Computed values

Formula & Space group & Theory & Average volume per atom [Å³ per atom] \\
\hline
orthorhombic Hf2TiSiGe & Pmc21, no. 26 & SCAN+rVV10 & 17.1 \\